Computed values

CuCdAlS3 (011) surface (C2221, orthorhombic) by DFT (r2SCAN) → specific surface energy 0.56 J/m2
SnS2O6F2 (P21/c, monoclinic) by hybrid DFT (HSE06) → theoretical band gap Eg 5.62 eV
Li2SiS3 (100) surface (Cmc21, orthorhombic) by DFT (r2SCAN) → specific surface energy 0.28 J/m2
Sc6GeSe5 (C2/m) by DFT (r2SCAN) → a* − b* -2.6